Q: What does DFT (r2SCAN) give for IrRh$_{2}$Y (R$\bar{3}$m, No. 166)?
A: The density is 11.7 g cm⁻³.

Task: estimate the r2SCAN+rVV10 result for Mo$_{2}$WTe$_{4}$Se$_{2}$ (P$\bar{6}$m2, No. 187).
Answer: density 7.81 g cm⁻³

Q: What does r2SCAN+U give for NiCaF$_{4}$ (C2/c, No. 15)?
A: The density is 3.48 g cm⁻³.

Q: What does DFT (r2SCAN) give for Ag2HfTeO6 (R3) (remark: elastically unstable)?
A: The density is 7.37 g cm⁻³.

Task: estimate the r2SCAN+rVV10 result for SnSr$_{2}$Te$_{2}$S$_{2}$ (P2$_{1}$/m, No. 11).
Answer: density 4.82 g cm⁻³

Q: What does DFT (r2SCAN) give for La2Pt4GaAl3 (P-4m2) (remark: elastically unstable)?
A: The density is 10.3 g cm⁻³.

Task: estimate the DFT (r2SCAN) result for RuCuAgF$_{6}$ (P4$_{2}$nm, No. 102).
Answer: density 5.24 g cm⁻³

Task: estimate the DFT (r2SCAN) result for Ba2Pt4GeSb3 (P-4m2).
Answer: density 10.6 g cm⁻³